Simulation summary

Sr4ZnGa (P4/mmm) by r²SCAN+rVV10 -> formation energy from the elements -0.2 eV atom⁻¹
Hf3SiN (Cmcm) by DFT (r2SCAN) -> number of electrons in occupied 5d states per Hf atom 2.9, occupied Hf 5d band centre relative to EF -2.53 eV, number of electrons in occupied 3p states per Si atom 3.0, occupied Si 3p band centre relative to EF -3.13 eV, number of electrons in occupied 2p states per N atom 4.1, occupied N 2p band centre relative to EF -5.17 eV
Ca4RhN (C2/c) by DFT (r2SCAN) -> number of electrons in occupied 4d states per Rh atom 9.1, occupied Rh 4d band centre relative to EF -1.64 eV, number of electrons in occupied 2p states per N atom 4.9, occupied N 2p band centre relative to EF -2.26 eV
Y2RhPdGa4 (Amm2) by DFT (r2SCAN) -> plasma energy ħω_p 4.33 eV, √⟨v_F²⟩ 5.02 ×10⁵ m/s, ρ0 × λ 14.3 ×10⁻¹⁶ Ω m², minimum unscreened plasma frequency 3.60 eV, max. plasma freq. 4.96 eV, resistivity scaling figure of merit ρλ for the best axis 10.9 ×10⁻¹⁶ Ω m²